Simulation summary

## ScTi3N4 (Pm-3m)
DFT-PBEsol results
remark: doubtful: it includes the strain energy of another functional's geometry
E$_{mix}$ (ref. ScN and TiN, both Fm$\bar{3}$m): 20.90 meV atom⁻¹